| Formula | Space group | System | Functional | Remark | Result | experiment |
|---|---|---|---|---|---|---|
| TaNb2AsP2 | Imm2 | neutral Ta vacancy (V_Ta) (next to 6 P), 48-site supercell, all Δμ = 0 relative to the elemental phases | DFT (r2SCAN) | - | formation energy 4.63 eV | - |
| Ba3RaF8 | Pm-3m | - | HISS | - | calculated band gap 9.31 eV | - |
| Mg2Sc3Pd3 | P63/mcm | neutral Pd on the Sc site (Pd_Sc), 32-site supercell, all Δμ = 0 relative to the elemental phases | DFT (PBEsol) | - | formation energy 0.47 eV | - |
| Fe2Nb2O7 (010) | C2/m | 12.1 Å thick | HSEsol | doubtful: this k-mesh is coarse for a metal | electron affinity 3.56 eV | - |
| BaBi2O6 | P-31m | - | hybrid DFT (HSE06) | - | calculated band gap 2.95 eV | band gap 1.93 eV (PbSb2O6 type) |
| Li3CoO | R-3m | - | DFT (PBEsol) | - | largest spin moment on one atom 1.994 μB | - |
| HgB4O7 | Pmn21 | Ga substituting for Hg, 1 in 4 | DFT (r2SCAN) | - | substitution energy -1.31 eV | - |
| MgYPt2 (110) | Fm-3m | 7.0 Å thick | DFT (r2SCAN) | doubtful | work function 3.68 eV | - |
| Ba4NiO6 | R-3c | neutral interstitial Li (Li_i), cell size N_atoms = 44 | GAM | - | calculated widest gap near the Fermi level 0.567 eV; calculated gap between filled and empty levels 0.567 eV | - |
| NbPd2Al3 | P4/mmm | Mn-for-Nb substitution (Mn_Nb), substitution level 1/4 | DFT (PBEsol) | - | density of states within about 0.4 eV of the Fermi level 0.397 states/eV per atom; spin polarisation near the Fermi level -1.26 %; net spin moment of the cell 2.78 μB; largest spin moment on one atom 3.003 μB | - |
| Sc2RhPd (110) | P4/mmm | 6.8 Å thick | r²SCAN+SOC | - | work function 3.86 eV | - |
| GdPtAl4Ge2 | C2/m | - | DFT (PBEsol) | - | lattice constant a 7.184 Å; lattice constant b 4.152 Å; lattice constant c 10.63 Å; density 6.510 g/cm³; mean distance to the nearest neighbour 2.587 Å; mean distance from Pt to its 8 nearest neighbours 2.520 Å | - |